DFT results

| Compound | Symmetry | System | Functional | Result | measured |
|---|---|---|---|---|---|
| delafossite CuRhO₂ | #166 | - | Boltzmann equation in the hybrid HSE06 | share of the lattice thermal conductivity that is tunnelling between modes at 300 K by the Boltzmann equation in HSE06 0.07 %; ratio of the lattice thermal conductivity in HSE06 at 300 K in the best direction to that in the worst 1.14; lattice thermal conductivity in HSE06 at 300 K in the worst direction 99.69 W/(m K); mean width of the phonons, as a share of their frequency, in HSE06 at 300 K 0.3 %; mean lattice thermal conductivity at 300 K by the Boltzmann equation in HSE06 109.32 W/(m K) | - |
| rock-salt ErAs | - | - | r2SCAN meta-GGA | width of the hyperbolic range of photon energy 0.00 eV; chroma C* 2; lightness L* 66; redness a* 2; yellowness b* 1; least plasma energy over polarisations 2.03 eV | - |
| RaZnOS | #63 | - | HSE06 hybrid DFT | volume 20.7 Å³/atom | - |
| MgFeVMo3O14 | P1 | - | r2SCAN+U | density 3.67 g/cm³; energy above competing phases 20 meV/atom | - |
| CaY₂S₄ | #62 | - | r2SCAN+rVV10 | electrons' distance to the next band at their edge 0.58 eV; holes' least distance to the next band, among the states near their edge 0.11 eV; hole mass in the lightest direction 0.37 mₑ; hole mass in the heaviest direction 2.84 mₑ; distance from the holes' edge to the other spin's 0.00 eV; holes' distance to the next band at their edge 0.24 eV | - |
| DyRuGa₃ | #221 | - | r2SCAN meta-GGA | volume 17.3 Å³/atom | - |
| Th3Cd2C | Cmmm | - | the Boltzmann equation for a metal (r2SCAN, scaled by Ziman's formula, with PBEsol's spin-orbit correction) | phonon-limited resistivity at 77 K by Ziman's formula in r2SCAN, with any correction for spin-orbit coupling 13.02 μΩ cm | - |
| ErMgAg | #189 | - | r2SCAN meta-GGA | density 7.28 g/cm³; energy above competing phases -29 meV/atom; states at Fermi level 0.76 per eV per atom | - |
| NiAsO₃ | #162 | - | HSE06 hybrid DFT | calculated band gap 3.26 eV | - |
| Ti₂Mo₂C₃ | #12 | - | phonons alone in r2SCAN, at 300 K | mean free path of electrons at 300 K in r2SCAN, with any correction for spin-orbit coupling 7.5 nm; phonon-limited resistivity at 300 K 21.45 μΩ cm | - |
| B1 CeTe | - | - | r2SCAN meta-GGA | formation energy -1.72 eV/atom | formation enthalpy = -336 kJ/mol, or -1.74 eV/atom (calorimetry) |
| ZnSnSbP | #9 | - | r2SCAN+rVV10 | lattice thermal conductivity in its best direction at 300 K by the Boltzmann equation in r2SCAN 13.67 W/(m K) | - |
| pyrochlore Lu₂Mn₂O₇ | - | - | r2SCAN meta-GGA | formation energy -2.93 eV/atom | - |
| LaP₇ | #14 | - | HSE06 hybrid DFT | calculated least direct gap 1.56 eV; density 3.64 g/cm³ | density = 3.67 g/cm³ (single crystal, X-ray diffraction) |
| YAsP₄ | #11 | - | r2SCAN meta-GGA | lattice thermal conductivity along a at 300 K by the Boltzmann equation in r2SCAN 6.60 W/(m K); lattice thermal conductivity along b at 300 K by the Boltzmann equation in r2SCAN 8.97 W/(m K); lattice thermal conductivity along c at 300 K by the Boltzmann equation in r2SCAN 9.07 W/(m K); free path beyond which half of the heat is carried at 300 K by the Boltzmann equation in r2SCAN 71.6 nm; mean lattice thermal conductivity with one isotope of each element at 300 K by the Boltzmann equation in r2SCAN 8.09 W/(m K); share of the heat-carrying phonons' scattering that is by four-phonon collisions at 300 K by the Boltzmann equation in r2SCAN 3.6 % | - |
| Ba₂InGaO₅ | #74 | - | r2SCAN meta-GGA | lattice thermal conductivity along a at 300 K by the Boltzmann equation in r2SCAN 2.43 W/(m K); lattice thermal conductivity along b at 300 K by the Boltzmann equation in r2SCAN 1.29 W/(m K); lattice thermal conductivity along c at 300 K by the Boltzmann equation in r2SCAN 1.50 W/(m K); free path beyond which half of the heat is carried at 300 K by the Boltzmann equation in r2SCAN 2.8 nm; mean lattice thermal conductivity with one isotope of each element at 300 K by the Boltzmann equation in r2SCAN 1.74 W/(m K); share of the heat-carrying phonons' scattering that is by four-phonon collisions at 300 K by the Boltzmann equation in r2SCAN 19.5 % | - |
| LuZn₃P₃ | #63 | no spin | r2SCAN meta-GGA | density 5.82 g/cm³; cohesive energy 3.41 eV/atom | - |
| antiperovskite Co₃CuN | - | - | r2SCAN meta-GGA | largest atomic moment 1.57 μB; magnetisation 1.11 T; size of the spin polarisation at Fermi level 50 %; lead of parallel spins over the best other order 78 meV per magnetic atom | - |
| CaGe₃Se₄ | #160 | - | HSEsol | formation energy -0.70 eV/atom | - |
| scheelite-type CaSeO₄ | - | - | PBEsol, with the gap widened to HSE06's | electronic permittivity with the gap widened to HSE06's 3.0; static permittivity with the gap widened to HSE06's 10.4 | - |
| La₆MnSn₂S₁₄ | #143 | - | Boltzmann equation in r2SCAN | share of the lattice thermal conductivity that is tunnelling between modes at 300 K by the Boltzmann equation in r2SCAN 16.51 %; mean width of the phonons, as a share of their frequency, in r2SCAN at 300 K 3.0 % | - |
| LaPdSi₂ (1 1 1) surface | #63 | - | r2SCAN meta-GGA | work function 3.87 eV | - |
| Hf3C2As | P63/mmc | - | r2SCAN+rVV10 | magnetic moment 0.00 μB/atom | - |
| Li₈GeO₆ | #185 | - | HSE06 hybrid DFT | calculated least direct gap 5.50 eV | - |